Relaxed structures from a DFT study of interstitial Li at the Frank partial of interstitial type in Si (Fd-3m)

They can include metastable forms and reference structures, such as a clean host or a free molecule. Learned potentials proposed many of the starting structures, and made any amorphous part.

The defect in the dipole's cell (LiSi624, net moment 1 μB), relaxed in r2SCAN:
625
Lattice="20.0514 -20.3168 -0.0005 20.2121 20.3168 -0.0013 0 0 15.3992" pbc="T T T"
Si 25.354 -12.393 0.021
Si 18.637 -9.757 0.018
Si 14.104 -9.155 0.003
Si 20.888 -9.012 0.039
Si 14.13 -6.764 0.042
Si 25.562 6.777 0.041
Si 18.804 9.021 0.038
Si 25.589 9.17 0.002
Si 21.053 9.767 0.017
Si 14.341 12.401 0.021
Si 25.368 -10.049 0.059
Si 27.654 -9.52 0.103
Si 27.65 -7.137 0.122
Si 20.912 -6.661 0.079
Si 29.918 -6.562 0.135
Si 23.191 -5.975 0.101
Si 16.362 -5.893 0.067
Si 23.227 -3.6 0.142
Si 16.379 -3.514 0.118
Si 11.802 -2.807 0.119
Si 18.655 -2.736 0.128
Si 21.033 2.748 0.128
Si 27.889 2.825 0.118
Si 23.309 3.527 0.117
Si 16.452 3.607 0.14
Si 23.329 5.906 0.066
Si 16.496 5.983 0.1
Si 9.775 6.563 0.132
Si 18.776 6.67 0.078
Si 12.04 7.144 0.12
Si 12.039 9.525 0.105
Si 14.323 10.057 0.058
Si 29.93 -4.162 0.186
Si 25.509 -2.888 0.178
Si 18.708 -0.365 0.192
Si 20.981 0.377 0.192
Si 14.166 2.899 0.168
Si 9.757 4.166 0.177
Si 25.514 -0.468 0.278
Si 14.177 0.478 0.281
Si 11.918 -0.292 0.425
Si 27.775 0.311 0.444
Si 8.307 -1.34 1.472
Si 31.394 1.36 1.498
Si 6.019 -1.138 1.596
Si 33.681 1.164 1.6
Si 19.75 -19.146 1.749
Si 35.865 -1.949 1.739
Si 33.766 -1.094 1.695
Si 5.957 1.124 1.654
Si 3.847 1.955 1.738
Si 37.816 1.985 1.732
Si 22.096 18.346 1.73
Si 19.95 19.159 1.748
Si 17.555 -15.99 1.836
Si 6.398 -4.774 1.839
Si 8.514 -3.636 1.839
Si 31.177 3.659 1.843
Si 33.296 4.79 1.84
Si 22.139 16.004 1.833
Si 24.116 -16.062 1.868
Si 19.751 -15.201 1.854
Si 26.439 -13.252 1.945
Si 13.065 -13.199 1.868
Si 19.746 -12.87 1.897
Si 15.25 -12.225 1.888
Si 21.982 -12.145 1.92
Si 15.26 -9.867 1.925
Si 10.802 -9.569 1.891
Si 17.49 -9.016 1.946
Si 10.862 -7.193 1.887
Si 33.332 -4.73 1.899
Si 35.629 -4.247 1.867
Si 6.361 4.739 1.897
Si 28.829 7.208 1.886
Si 22.202 9.027 1.945
Si 28.892 9.584 1.889
Si 24.432 9.88 1.923
Si 17.712 12.154 1.919
Si 24.444 12.239 1.886
Si 19.948 12.881 1.896
Si 26.628 13.216 1.865
Si 13.252 13.259 1.943
Si 19.944 15.213 1.852
Si 28.738 -10.439 2.032
Si 22.002 -9.809 1.961
Si 24.279 -9.184 1.986
Si 31 -7.493 2.046
Si 24.3 -6.821 2.022
Si 17.51 -6.654 1.988
Si 26.581 -6.204 2.049
Si 12.975 -6.021 1.971
Si 19.772 -5.882 2.008
Si 12.971 -3.588 2.035
Si 19.804 -3.519 2.05
Si 15.227 -2.729 2.05
Si 24.463 2.742 2.049
Si 19.882 3.53 2.049
Si 26.718 3.601 2.035
Si 19.918 5.893 2.006
Si 26.717 6.035 1.969
Si 13.108 6.21 2.048
Si 22.18 6.665 1.987
Si 15.388 6.829 2.021
Si 8.692 7.498 2.042
Si 15.413 9.193 1.985
Si 17.689 9.818 1.96
Si 10.953 10.444 2.032
Si 26.616 -3.797 2.084
Si 28.893 -3.146 2.143
Si 22.09 -2.79 2.07
Si 22.121 -0.414 2.123
Si 17.57 0.425 2.124
Si 17.595 2.801 2.067
Si 10.792 3.158 2.136
Si 13.07 3.803 2.083
Si 15.306 -0.335 2.178
Si 24.386 0.348 2.178
Si 28.811 -0.71 2.436
Si 10.88 0.721 2.424
Si 8.83 -0.069 3.334
Si 30.859 0.08 3.347
Si 5.044 -1.931 3.543
Si 34.656 1.951 3.549
Si 32.528 -1.587 3.582
Si 2.89 -1.161 3.645
Si 36.809 1.174 3.645
Si 7.157 1.595 3.574
Si 20.763 -18.342 3.678
Si 36.855 -1.139 3.665
Si 2.849 1.153 3.662
Si 18.94 18.354 3.678
Si 20.828 -15.999 3.774
Si 23.046 -15.263 3.796
Si 16.459 -15.222 3.767
Si 16.418 -12.899 3.809
Si 23.073 -12.949 3.841
Si 18.634 -12.097 3.826
Si 11.948 -10.226 3.817
Si 9.713 -6.541 3.802
Si 5.193 -4.221 3.754
Si 9.737 -4.152 3.788
Si 32.244 -3.873 3.818
Si 7.445 3.881 3.819
Si 29.95 4.169 3.791
Si 34.501 4.24 3.756
Si 29.979 6.557 3.801
Si 32.106 7.727 3.796
Si 27.746 10.241 3.816
Si 21.061 12.109 3.825
Si 27.798 12.605 3.794
Si 23.275 12.914 3.807
Si 16.62 12.958 3.84
Si 23.236 15.236 3.764
Si 16.649 15.272 3.795
Si 18.866 16.011 3.772
Si 25.354 -12.393 3.87
Si 25.368 -10.05 3.908
Si 18.639 -9.756 3.868
Si 14.104 -9.156 3.853
Si 20.889 -9.01 3.889
Si 14.129 -6.764 3.892
Si 20.914 -6.66 3.929
Si 23.193 -5.973 3.95
Si 16.362 -5.893 3.917
Si 23.329 5.906 3.915
Si 16.496 5.983 3.95
Si 18.776 6.67 3.928
Si 25.563 6.777 3.891
Si 18.803 9.021 3.888
Si 25.589 9.169 3.851
Si 21.053 9.767 3.867
Si 14.323 10.058 3.907
Si 14.34 12.402 3.87
Si 27.653 -9.521 3.953
Si 27.65 -7.139 3.97
Si 29.914 -6.557 3.983
Si 29.932 -4.16 4.029
Si 23.236 -3.598 3.989
Si 16.379 -3.514 3.968
Si 25.521 -2.888 4.018
Si 11.802 -2.807 3.969
Si 18.655 -2.736 3.978
Si 18.709 -0.365 4.042
Si 20.983 0.377 4.041
Si 21.034 2.748 3.977
Si 27.888 2.821 3.97
Si 14.166 2.899 4.018
Si 23.31 3.526 3.967
Si 16.452 3.607 3.989
Si 9.757 4.166 4.027
Si 9.776 6.563 3.982
Si 12.04 7.145 3.97
Si 12.038 9.527 3.954
Si 25.512 -0.468 4.131
Si 14.177 0.478 4.13
Si 11.918 -0.292 4.274
Si 27.768 0.307 4.28
Si 8.306 -1.34 5.322
Si 31.388 1.359 5.328
Si 6.019 -1.138 5.447
Si 33.674 1.152 5.446
Si 33.743 -1.109 5.5
Si 5.957 1.124 5.504
Si 19.75 -19.146 5.598
Si 35.85 -1.946 5.586
Si 3.847 1.955 5.588
Si 37.815 1.984 5.581
Si 22.099 18.346 5.58
Si 19.954 19.16 5.596
Si 24.116 -16.062 5.718
Si 17.555 -15.99 5.685
Si 19.751 -15.201 5.703
Si 13.065 -13.199 5.718
Si 19.746 -12.87 5.747
Si 15.25 -12.225 5.738
Si 10.802 -9.569 5.741
Si 10.862 -7.194 5.737
Si 6.397 -4.774 5.689
Si 33.334 -4.733 5.742
Si 35.629 -4.245 5.716
Si 8.513 -3.636 5.689
Si 31.178 3.655 5.691
Si 6.361 4.739 5.747
Si 33.294 4.791 5.689
Si 28.83 7.207 5.737
Si 28.892 9.583 5.74
Si 24.444 12.239 5.735
Si 19.948 12.881 5.746
Si 26.627 13.216 5.715
Si 19.944 15.213 5.701
Si 22.139 16.004 5.683
Si 26.439 -13.252 5.794
Si 21.982 -12.145 5.769
Si 15.26 -9.867 5.775
Si 22.003 -9.809 5.811
Si 24.279 -9.184 5.835
Si 17.49 -9.015 5.796
Si 17.511 -6.653 5.837
Si 12.975 -6.021 5.821
Si 26.717 6.035 5.82
Si 22.18 6.665 5.836
Si 22.202 9.027 5.795
Si 15.412 9.193 5.834
Si 17.689 9.818 5.81
Si 24.432 9.88 5.773
Si 17.712 12.154 5.768
Si 13.252 13.259 5.794
Si 28.737 -10.44 5.881
Si 31 -7.492 5.891
Si 24.301 -6.821 5.871
Si 26.581 -6.203 5.896
Si 19.773 -5.882 5.857
Si 26.617 -3.796 5.931
Si 12.97 -3.588 5.885
Si 19.806 -3.519 5.898
Si 22.093 -2.79 5.916
Si 15.226 -2.729 5.899
Si 24.463 2.742 5.899
Si 17.595 2.801 5.917
Si 19.882 3.53 5.898
Si 26.718 3.602 5.884
Si 13.07 3.804 5.933
Si 19.918 5.893 5.856
Si 13.108 6.21 5.898
Si 15.388 6.83 5.871
Si 8.692 7.497 5.891
Si 10.953 10.445 5.882
Si 28.894 -3.148 5.986
Si 22.12 -0.414 5.974
Si 15.305 -0.335 6.027
Si 24.384 0.348 6.028
Si 17.57 0.425 5.974
Si 10.792 3.158 5.986
Si 28.808 -0.711 6.275
Si 10.88 0.721 6.274
Si 8.831 -0.069 7.184
Si 30.858 0.081 7.183
Si 5.044 -1.931 7.394
Si 32.529 -1.586 7.407
Si 7.157 1.595 7.424
Si 34.656 1.95 7.388
Si 20.762 -18.342 7.528
Si 2.89 -1.161 7.496
Si 36.859 -1.139 7.503
Si 2.848 1.153 7.512
Si 36.809 1.175 7.494
Si 18.943 18.354 7.524
Si 20.828 -15.999 7.624
Si 23.046 -15.263 7.646
Si 16.459 -15.222 7.616
Si 5.193 -4.221 7.604
Si 9.737 -4.152 7.638
Si 29.952 4.165 7.639
Si 34.5 4.239 7.603
Si 32.106 7.726 7.646
Si 27.798 12.605 7.644
Si 23.236 15.236 7.614
Si 16.65 15.271 7.642
Si 18.868 16.011 7.622
Si 16.418 -12.9 7.658
Si 23.073 -12.949 7.691
Si 25.354 -12.393 7.72
Si 18.634 -12.097 7.676
Si 11.948 -10.227 7.667
Si 18.638 -9.756 7.717
Si 14.104 -9.156 7.703
Si 20.888 -9.01 7.738
Si 14.129 -6.764 7.742
Si 9.713 -6.54 7.652
Si 32.242 -3.871 7.658
Si 7.444 3.881 7.669
Si 29.98 6.554 7.653
Si 25.562 6.777 7.741
Si 18.804 9.02 7.738
Si 25.589 9.17 7.702
Si 21.053 9.767 7.717
Si 27.745 10.241 7.666
Si 21.061 12.109 7.674
Si 14.341 12.401 7.718
Si 23.275 12.914 7.657
Si 16.62 12.957 7.69
Si 25.368 -10.05 7.758
Si 27.653 -9.521 7.802
Si 27.649 -7.139 7.817
Si 20.914 -6.66 7.778
Si 29.913 -6.557 7.83
Si 23.193 -5.973 7.798
Si 16.362 -5.894 7.766
Si 23.235 -3.598 7.838
Si 16.378 -3.514 7.817
Si 11.802 -2.807 7.819
Si 18.654 -2.736 7.826
Si 21.033 2.748 7.827
Si 27.888 2.82 7.819
Si 23.309 3.527 7.816
Si 16.452 3.607 7.839
Si 23.329 5.906 7.765
Si 16.496 5.983 7.799
Si 9.776 6.563 7.831
Si 18.776 6.67 7.778
Si 12.04 7.144 7.819
Si 12.038 9.527 7.802
Si 14.323 10.057 7.758
Si 29.931 -4.161 7.873
Si 25.52 -2.888 7.863
Si 18.707 -0.365 7.891
Si 20.98 0.377 7.89
Si 14.166 2.899 7.867
Si 9.757 4.166 7.876
Si 25.514 -0.468 7.98
Si 14.177 0.478 7.98
Si 11.918 -0.291 8.124
Si 27.773 0.306 8.124
Si 8.306 -1.34 9.172
Si 31.391 1.35 9.168
Si 6.019 -1.138 9.297
Si 33.776 -1.094 9.297
Si 33.678 1.165 9.293
Si 19.749 -19.146 9.448
Si 35.872 -1.948 9.431
Si 5.957 1.124 9.354
Si 3.847 1.955 9.437
Si 37.814 1.984 9.43
Si 22.096 18.347 9.43
Si 19.949 19.159 9.447
Si 17.555 -15.99 9.535
Si 6.397 -4.774 9.539
Si 8.513 -3.636 9.539
Si 31.176 3.649 9.543
Si 33.294 4.786 9.538
Si 22.14 16.004 9.533
Si 24.116 -16.062 9.568
Si 19.751 -15.201 9.553
Si 26.439 -13.252 9.644
Si 13.064 -13.202 9.568
Si 19.746 -12.87 9.597
Si 15.249 -12.226 9.587
Si 21.982 -12.145 9.619
Si 15.259 -9.868 9.624
Si 10.801 -9.569 9.591
Si 17.489 -9.016 9.646
Si 10.862 -7.193 9.586
Si 33.337 -4.735 9.574
Si 35.633 -4.246 9.566
Si 6.361 4.739 9.597
Si 28.829 7.208 9.586
Si 22.202 9.027 9.645
Si 28.891 9.584 9.59
Si 24.432 9.88 9.623
Si 17.713 12.153 9.617
Si 24.444 12.239 9.585
Si 19.948 12.881 9.596
Si 26.627 13.216 9.565
Si 13.253 13.256 9.644
Si 19.944 15.213 9.551
Si 28.737 -10.44 9.73
Si 22.002 -9.809 9.66
Si 24.279 -9.184 9.684
Si 31.001 -7.494 9.736
Si 24.3 -6.821 9.72
Si 17.51 -6.654 9.687
Si 26.581 -6.203 9.744
Si 12.975 -6.021 9.67
Si 19.772 -5.883 9.706
Si 12.97 -3.588 9.734
Si 19.803 -3.519 9.747
Si 15.227 -2.729 9.749
Si 24.461 2.742 9.748
Si 19.882 3.53 9.748
Si 26.717 3.601 9.732
Si 19.918 5.893 9.706
Si 26.717 6.035 9.67
Si 13.108 6.21 9.747
Si 22.18 6.665 9.686
Si 15.388 6.829 9.721
Si 8.692 7.497 9.741
Si 15.413 9.193 9.685
Si 17.689 9.818 9.66
Si 10.953 10.443 9.731
Si 26.613 -3.796 9.777
Si 28.89 -3.145 9.828
Si 22.088 -2.79 9.763
Si 22.116 -0.414 9.822
Si 17.57 0.425 9.824
Si 17.595 2.801 9.767
Si 10.792 3.158 9.836
Si 13.07 3.803 9.783
Si 15.305 -0.335 9.877
Si 24.379 0.349 9.873
Si 28.815 -0.708 10.126
Si 10.88 0.721 10.124
Si 8.83 -0.069 11.034
Si 30.878 0.074 11.037
Si 5.043 -1.931 11.243
Si 32.612 -1.578 11.224
Si 34.655 1.948 11.244
Si 2.889 -1.161 11.345
Si 36.809 1.176 11.345
Si 7.156 1.595 11.274
Si 20.762 -18.342 11.378
Si 36.854 -1.138 11.36
Si 2.848 1.153 11.362
Si 18.939 18.354 11.377
Si 20.828 -15.999 11.473
Si 23.046 -15.262 11.496
Si 16.459 -15.223 11.466
Si 16.418 -12.901 11.508
Si 23.073 -12.949 11.541
Si 18.633 -12.098 11.525
Si 11.948 -10.227 11.516
Si 9.713 -6.54 11.501
Si 5.193 -4.221 11.454
Si 9.737 -4.152 11.487
Si 32.251 -3.881 11.499
Si 7.444 3.881 11.518
Si 29.949 4.167 11.487
Si 34.501 4.238 11.453
Si 29.979 6.556 11.501
Si 32.106 7.727 11.495
Si 27.745 10.242 11.515
Si 21.061 12.109 11.524
Si 27.798 12.605 11.494
Si 23.275 12.914 11.506
Si 16.621 12.957 11.54
Si 23.236 15.237 11.464
Si 16.651 15.271 11.493
Si 18.868 16.012 11.472
Si 25.354 -12.393 11.57
Si 25.368 -10.049 11.607
Si 18.637 -9.757 11.567
Si 14.104 -9.156 11.552
Si 20.888 -9.012 11.588
Si 14.129 -6.764 11.592
Si 20.912 -6.661 11.627
Si 23.191 -5.975 11.647
Si 16.362 -5.894 11.616
Si 23.329 5.906 11.615
Si 16.496 5.983 11.649
Si 18.776 6.67 11.628
Si 25.562 6.777 11.591
Si 18.804 9.02 11.588
Si 25.589 9.17 11.551
Si 21.053 9.768 11.567
Si 14.323 10.058 11.608
Si 14.341 12.402 11.57
Si 27.654 -9.521 11.651
Si 27.648 -7.138 11.666
Si 29.919 -6.574 11.685
Si 29.913 -4.176 11.712
Si 23.225 -3.6 11.685
Si 16.379 -3.514 11.667
Si 25.507 -2.886 11.702
Si 11.802 -2.807 11.669
Si 18.655 -2.736 11.677
Si 18.707 -0.365 11.742
Si 20.981 0.377 11.741
Si 21.033 2.748 11.677
Si 27.885 2.823 11.669
Si 14.166 2.899 11.717
Si 23.309 3.527 11.666
Si 16.452 3.607 11.689
Si 9.757 4.166 11.726
Si 9.776 6.563 11.681
Si 12.04 7.144 11.669
Si 12.039 9.526 11.652
Si 25.505 -0.467 11.825
Si 14.177 0.478 11.83
Si 11.918 -0.292 11.974
Si 27.76 0.308 11.965
Si 8.306 -1.34 13.021
Si 31.388 1.358 13.027
Si 6.018 -1.138 13.146
Si 33.675 1.162 13.148
Li 31.037 -2.026 13.151
Si 33.765 -1.098 13.203
Si 5.956 1.124 13.204
Si 19.75 -19.145 13.298
Si 35.865 -1.95 13.288
Si 3.847 1.955 13.287
Si 37.815 1.984 13.28
Si 22.096 18.347 13.28
Si 19.95 19.16 13.297
Si 24.116 -16.061 13.418
Si 17.555 -15.99 13.385
Si 19.751 -15.202 13.403
Si 13.065 -13.199 13.417
Si 19.745 -12.871 13.447
Si 15.25 -12.225 13.437
Si 10.802 -9.569 13.44
Si 10.863 -7.194 13.436
Si 6.397 -4.773 13.388
Si 33.334 -4.729 13.444
Si 35.631 -4.247 13.415
Si 8.513 -3.636 13.389
Si 31.177 3.658 13.388
Si 6.361 4.739 13.447
Si 33.296 4.79 13.387
Si 28.829 7.208 13.435
Si 28.892 9.584 13.439
Si 24.444 12.239 13.435
Si 19.948 12.881 13.445
Si 26.627 13.216 13.414
Si 19.944 15.213 13.401
Si 22.14 16.004 13.383
Si 26.439 -13.251 13.494
Si 21.981 -12.146 13.469
Si 15.26 -9.867 13.474
Si 22 -9.812 13.51
Si 24.276 -9.189 13.535
Si 17.49 -9.016 13.495
Si 17.51 -6.654 13.537
Si 12.975 -6.021 13.52
Si 26.717 6.036 13.519
Si 22.18 6.665 13.536
Si 22.202 9.028 13.495
Si 15.413 9.192 13.535
Si 17.689 9.818 13.51
Si 24.432 9.88 13.473
Si 17.713 12.154 13.468
Si 13.253 13.259 13.495
Si 28.738 -10.439 13.581
Si 31.003 -7.497 13.597
Si 24.291 -6.828 13.57
Si 26.572 -6.219 13.597
Si 19.772 -5.882 13.556
Si 26.552 -3.815 13.628
Si 12.97 -3.588 13.584
Si 19.804 -3.519 13.598
Si 22.09 -2.79 13.616
Si 15.227 -2.73 13.599
Si 24.462 2.742 13.598
Si 17.595 2.801 13.617
Si 19.882 3.53 13.598
Si 26.717 3.602 13.584
Si 13.07 3.803 13.633
Si 19.918 5.893 13.556
Si 13.108 6.21 13.597
Si 15.389 6.829 13.571
Si 8.692 7.498 13.591
Si 10.954 10.441 13.582
Si 28.817 -3.196 13.708
Si 22.119 -0.414 13.673
Si 15.305 -0.335 13.727
Si 24.383 0.348 13.726
Si 17.57 0.425 13.674
Si 10.792 3.158 13.686
Si 28.778 -0.71 13.974
Si 10.88 0.721 13.974
Si 8.83 -0.069 14.883
Si 30.852 0.104 14.902
Si 5.043 -1.931 15.093
Si 7.157 1.595 15.123
Si 34.658 1.949 15.094
Si 20.762 -18.342 15.228
Si 32.581 -1.555 15.159
Si 2.889 -1.161 15.195
Si 36.856 -1.137 15.212
Si 2.848 1.153 15.212
Si 36.811 1.176 15.195
Si 18.939 18.354 15.227
Si 20.828 -15.999 15.323
Si 23.046 -15.262 15.346
Si 16.459 -15.223 15.316
Si 5.193 -4.221 15.304
Si 9.737 -4.152 15.337
Si 29.953 4.167 15.338
Si 34.5 4.239 15.304
Si 32.107 7.727 15.345
Si 27.798 12.606 15.344
Si 23.236 15.237 15.314
Si 16.649 15.271 15.345
Si 18.867 16.011 15.321
Si 16.418 -12.9 15.358
Si 23.074 -12.948 15.391
Si 18.633 -12.098 15.375
Si 11.948 -10.226 15.366
Si 9.713 -6.54 15.351
Si 32.25 -3.859 15.369
Si 7.444 3.881 15.368
Si 29.98 6.557 15.35
Si 27.745 10.242 15.365
Si 21.061 12.109 15.374
Si 23.275 12.914 15.356
Si 16.621 12.957 15.39
